gas-phase dissociation LaCl2(SMe)⁺ (rearranged) → LaCl2⁺ + SMe
functional: ωB97M-V//ωB97X-D3(BJ)
remark: not checked against measurements
D(0 K): 1.34 eV

the gas-phase dissociation As(iPr)Cl2⁺ → AsCl2⁺ + iPr
functional: ωB97M-V//ωB97X-D3(BJ)
remark: not checked against measurements
D(0 K): 2.07 eV

the gas-phase dissociation Fe(chd)(CO)2⁺ → Fe(CO)2 + chd⁺, chd: 1,3-cyclohexadiene
functional: ωB97M-V//ωB97X-D3(BJ)
remark: not checked against measurements
D(0 K): 3.58 eV

gas-phase dissociation MoCl2(PMe3)⁺ → MoCl2⁺ + PMe3
functional: ωB97M-V//ωB97X-D3(BJ)
remark: not checked against measurements
D(0 K): 3.57 eV

the gas-phase dissociation As(O)H⁺ (rearranged) → AsO + H⁺
functional: ωB97M-V//ωB97X-D3(BJ)
remark: not checked against measurements
D(0 K): 7.89 eV

gas-phase dissociation ZnEt(tBu)⁻ → Zn(tBu)⁻ + C2H5
functional: ωB97M-V//ωB97X-D3(BJ)
remark: not checked against measurements; the ion is at best metastable
D(0 K): 1.46 eV

the gas-phase dissociation IrH(chd)⁺ → IrH⁺ + chd, chd: 1,3-cyclohexadiene
functional: ωB97M-V//ωB97X-D3(BJ)
remark: not checked against measurements
D(0 K): 4.13 eV

gas-phase dissociation Te(NMe2)(OH)⁺ → Te(NMe2) + OH⁺
functional: ωB97M-V//ωB97X-D3(BJ)
remark: not checked against measurements
D(0 K): 8.14 eV